Compound & Symmetry & System & Method & Result \\
\hline
AgGa3 & P4/mmm & - & DFT (r2SCAN) & unscreened plasma energy averaged over polarisation directions 9.572 eV; Drude plasma frequency for light polarized in the basal plane 10.45 eV; bare c-axis plasma frequency ω_p,c 7.515 eV; orientation-averaged ρλ product 7.736 10⁻¹⁶ Ω m²; resistivity–mean free path product in the basal plane 6.588 10⁻¹⁶ Ω m²; ρλ product along [001] 11.88 10⁻¹⁶ Ω m² \\
Cu2InGa & P4/mmm & - & DFT-PBEsol & unscreened plasma energy averaged over polarisation directions 8.128 eV; Drude plasma frequency for light polarized in the basal plane 8.693 eV; bare c-axis plasma frequency ω_p,c 6.858 eV; orientation-averaged ρλ product 8.251 10⁻¹⁶ Ω m²; resistivity–mean free path product in the basal plane 7.519 10⁻¹⁶ Ω m²; ρλ product along [001] 10.24 10⁻¹⁶ Ω m² \\
ZnCd2 & Fm-3m & on the lattice of ZnSn2 & DFT (r2SCAN) & unscreened plasma energy averaged over polarisation directions 7.882 eV; orientation-averaged ρλ product 10.14 10⁻¹⁶ Ω m² \\
LaRhP & P63/mmc, #194 & - & DFT (r2SCAN) & unscreened plasma energy averaged over polarisation directions 4.509 eV; Drude plasma frequency for light polarized in the basal plane 5.303 eV; bare c-axis plasma frequency ω_p,c 2.183 eV; orientation-averaged ρλ product 12.57 10⁻¹⁶ Ω m²; resistivity–mean free path product in the basal plane 9.747 10⁻¹⁶ Ω m²; ρλ product along [001] 29.81 10⁻¹⁶ Ω m² \\